GGA-PBEsol gives Pt2Si (I4/mmm) (+1.2% biaxial strain in the (100) plane) a density of states within about 0.2 eV of the Fermi level of 0.245 states/eV per atom, a mean Fermi velocity of 10.79 10⁵ m/s, an energy relative to the unstrained cell of 3.341 meV/atom and a mean in-plane stress, positive in tension of 2.781 GPa.